Cu16PdB16Se15S16 (P1) / r2SCANh / volume 15.4 Å³ per atom
(01-12)-oriented Ba2Mg2Pd3Ag12 surface (R-3m) / DFT (r2SCAN) / work function 3.57 eV
Cu2HgAl2Te5 (C222) / r2SCAN+rVV10 / density 5.96 g/cm³ / energy above competing phases 7 meV/atom / cohesive energy 3.24 eV/atom
AuI (P3221) / DFT (r2SCAN) / shear modulus 4 GPa / Young's modulus 10 GPa